Computed values

Crystal & Method & Ta-N bond length in the first product (bond formed by the reaction) [Å] & Ta–N Mayer bond order in the first product (new bond) & Hirshfeld atomic charge of tantalum in product 1 [e] & Second-product H–H separation for the newly formed bond [Å] & Order of the new H–H bond in the second reaction product from Mayer analysis \\
\hline
gas-phase protolysis TaH2(NH2)Cp2 + NH3 → TaH(NH2)2Cp2 + H2 & ωB97X-D3(BJ) & 2.05 & 1.23 & 0.50 & 0.76 & 1.00 \\